Simulation summary

FeGa (#62), (100) slab by DFT-r2SCAN → work function 4.30 eV
YbSc$_{2}$S$_{4}$ (#62), (001) slab by DFT-r2SCAN → work function 4.33 eV
NiCo$_{3}$Te$_{8}$ (#164), (0001) slab, without spin polarization by DFT-r2SCAN → work function 4.98 eV
Mn$_{4}$Rh$_{3}$Pt (#166), (11$\bar{2}$0) slab by DFT-r2SCAN → work function 4.56 eV
cattierite (cobalt disulfide), (100) slab by DFT-r2SCAN → work function 4.75 eV
NbV2Ga (P42/mmc), (211) surface by DFT-r2SCAN → work function 4.01 eV
Fe$_{9}$Co$_{4}$ (#87), (110) slab by DFT-r2SCAN → work function 3.96 eV
MgHfTa2N4 (Pmma), (011) surface by DFT-r2SCAN → work function 3.46 eV
CoRhO$_{3}$ (#161), (11$\bar{2}$0) slab, without spin polarization by DFT-r2SCAN → work function 5.64 eV
CoMoN2 (P63/mmc), (10-10) surface, no spin by DFT-PBEsol → work function 4.52 eV
MnPt$_{2}$ (#139), (001) slab by DFT-r2SCAN → work function 5.22 eV
Zn$_{11}$Sn$_{3}$Ge$_{4}$Sb$_{2}$Te$_{10}$ (#119), (001) slab by r2SCAN+rVV10 → work function 4.35 eV
MnRhB (#62), (111) slab by DFT-r2SCAN → work function 4.54 eV
CoNi$_{2}$ (#164), (01$\bar{1}$2) slab by DFT-r2SCAN → work function 4.66 eV
HfTaOs$_{4}$Al$_{2}$ (#123), (113) slab by DFT-r2SCAN → work function 4.46 eV
Hf$_{2}$IrCu (#225), (331) slab by DFT-r2SCAN → work function 3.77 eV